First-principles data

Nb15Ga (Pm-3m) / r²SCAN / density of states within about 0.4 eV of the Fermi level 1.101 states/eV per atom
Sc4NiIn3 (P4/mmm, tetragonal), spin-polarized, FM / WC / density of states within about 0.4 eV of the Fermi level 0.789 states/eV per atom / largest spin moment on one atom 0.000 μB
La2Y3PdPt (P-1, triclinic), +1.5% biaxial strain parallel to (001) / r²SCAN / density of states within about 0.4 eV of the Fermi level 1.142 states/eV per atom / energy relative to the unstrained cell 2.987 meV/atom / mean in-plane stress, positive in tension 1.049 GPa
Pt2NiAgCo8 (P2/m), +1% uniaxial strain along [010] / HSE06 / density of states within about 0.4 eV of the Fermi level 0.268 states/eV per atom / spin polarisation near the Fermi level -37.57 % / largest spin moment on one atom 2.283 μB